First-principles data

Sn2AgSe3 (Immm, no. 71) | r2SCAN meta-GGA | lattice constant a: 4.134 Å | lattice parameter b: 5.756 Å | unit-cell parameter c: 12.32 Å | calculated density: 6.593 g/cc | nearest-neighbor distance averaged over all atoms: 2.878 Å | shortest Sn–X distance (X in the first shell): 2.878 Å